[r2SCAN] AlN, pair made of a sulfur-for-nitrogen substitution and a boron-for-aluminum substitution, q = +1: avg. Bader charge (2 Al sites, 3.7 Å from defect center) = 2.40 e